DFT results

* RuAl (Pm-3m), randomly placed Ti atoms on Al sites, 6.1 per 100 lattice sites, or 12% of the Al sites: PBEsol shortest Ti–Ti distance 3.02 angstrom, closest Ti···Al contact 2.93 angstrom, closest Ti···Ru contact 2.56 angstrom, shortest Al–Al distance 2.95 angstrom, closest Al···Ru contact 2.56 angstrom, shortest Ru–Ru distance 2.93 angstrom